Simulation summary

With PBEsol, we obtain for a S$_{\mathrm{As}}$ center (site 2 of 2) in Ga$_{6}$P$_{3}$As$_{2}$Sb (Cm) (on 1 of 6 sublattice sites) a calculated widest band gap in the vicinity of the Fermi level of 0.307 eV and a calculated ε(lowest unoccupied) − ε(highest occupied) of 0.000 eV.
Calculations on SrAgBi (R$\bar{3}$m) with HSE06 yield a DOS near E$_{F}$ (about ±0.2 eV) of 0.120 states/eV per atom.